[r2SCAN+rVV10] MgBe2Te3 (#36): enthalpy of formation = -0.62 eV/atom
[DFT (r2SCAN)] HfNiGa (P-62m): enthalpy of formation = -0.68 eV/atom
[r2SCAN+rVV10] SrBi2 (#11): enthalpy of formation = -0.73 eV/atom
[DFT (r2SCAN)] GdMoO4Br (#2): enthalpy of formation = -2.61 eV/atom
[HSEsol] MgP4 (#14): enthalpy of formation = -0.38 eV/atom
[DFT (r2SCAN)] LuPt2Si2 (#139): enthalpy of formation = -1.02 eV/atom
[DFT-PBEsol] Ta6Nb5Rh (Immm): enthalpy of formation = -0.12 eV/atom
[optB86b-vdW] calcite-type ZnCO3: enthalpy of formation = -1.54 eV/atom; vs measured: formation enthalpy = -810.7 kJ/mol (298 K)
[r2SCAN+rVV10] SrPtIn (#62): enthalpy of formation = -0.87 eV/atom
[DFT (r2SCAN)] CdGaAsS (#160): enthalpy of formation = -0.62 eV/atom
[DFT (r2SCAN)] K2LiBO3 (#5): enthalpy of formation = -2.23 eV/atom
[DFT (r2SCAN)] Ti4NbC3N2 (#166): enthalpy of formation = -1.33 eV/atom
[DFT (r2SCAN)] AgCuZnGeTe4 (#82): enthalpy of formation = -0.21 eV/atom
[DFT (r2SCAN)] ScAgSn (#46): enthalpy of formation = -0.49 eV/atom
[r2SCANh] Li2Ti4O9 (#12): enthalpy of formation = -3.12 eV/atom
[r2SCAN+rVV10] SrNi2Si (#194): enthalpy of formation = -0.49 eV/atom
[r2SCAN+rVV10] Ag2HgSiTe4 (#121): enthalpy of formation = -0.10 eV/atom
[r2SCAN+rVV10] Sc5GeTe4 (#12): enthalpy of formation = -1.30 eV/atom
[DFT (r2SCAN)] ScHf2N3 (#164): enthalpy of formation = -2.06 eV/atom
[DFT (r2SCAN)] Zr4CuGa (#97): enthalpy of formation = -0.31 eV/atom
[DFT (r2SCAN)] HfVO4 (#13): enthalpy of formation = -3.19 eV/atom
[DFT (r2SCAN)] Nd3W2N6 (#139): enthalpy of formation = -1.24 eV/atom
[r2SCAN+U] CdMnSnO4 (#74): enthalpy of formation = -1.81 eV/atom
[DFT (r2SCAN)] Co3Ge2Si (#1): enthalpy of formation = -0.15 eV/atom